{"compound": "Cd4OTe3", "space_group": "P3m1", "method": "SevenNet-0 (machine-learned potential)", "lowest ω_opt(Γ) (< 0 if imaginary) [cm⁻¹]": -87.98}
{"compound": "HfNb2In", "space_group": "P4/mmm", "method": "PBEsol", "lowest ω_opt(Γ) (< 0 if imaginary) [cm⁻¹]": 112.1}
{"compound": "V6WSi", "space_group": "Pm-3", "method": "HSE06", "lowest ω_opt(Γ) (< 0 if imaginary) [cm⁻¹]": 117.7}
{"compound": "CuInSn₆", "space_group": "R-3", "method": "PBEsol", "lowest ω_opt(Γ) (< 0 if imaginary) [cm⁻¹]": 24.42}
{"compound": "La3SnC2", "space_group": "I4/mmm", "method": "MACE-MPA-0 (machine-learned potential)", "lowest ω_opt(Γ) (< 0 if imaginary) [cm⁻¹]": 26.55}
{"compound": "Al₆Te₂Se₃S", "space_group": "P3m1", "method": "rev-vdW-DF2", "lowest ω_opt(Γ) (< 0 if imaginary) [cm⁻¹]": 17.83}
{"compound": "CrMnIrNi", "space_group": "Pmmm", "method": "PBEsol", "remark": "not the ground state; doubtful", "lowest ω_opt(Γ) (< 0 if imaginary) [cm⁻¹]": -37.09}
{"compound": "Ta₂SnO₆", "space_group": "C2/m", "method": "MACE-MPA-0 (machine-learned potential)", "lowest ω_opt(Γ) (< 0 if imaginary) [cm⁻¹]": -75.49}
{"compound": "post-aragonite strontium carbonate", "space_group": "Pmmn", "method": "MACE-MPA-0 (machine-learned potential)", "lowest ω_opt(Γ) (< 0 if imaginary) [cm⁻¹]": -83.71}
{"compound": "CoCu₁₁", "space_group": "C2/m", "method": "PBEsol", "lowest ω_opt(Γ) (< 0 if imaginary) [cm⁻¹]": 122.3}
{"compound": "MgAu₄P₂", "space_group": "P4₂/mnm", "method": "MACE-MPA-0 (machine-learned potential)", "lowest ω_opt(Γ) (< 0 if imaginary) [cm⁻¹]": -34.28}
{"compound": "MnRuP", "space_group": "P-62m", "method": "SevenNet-l3i5 (machine-learned potential)", "remark": "not the ground state", "lowest ω_opt(Γ) (< 0 if imaginary) [cm⁻¹]": 46.88}